Computed values

With DFT-PBEsol, we obtain for cubic AgF (silver fluoride) (Fm-3m, No. 225) (in the unit cell of NaF) (remark: doubtful) a DOS near E_F (about ±0.2 eV) of 0.264 states/eV per atom.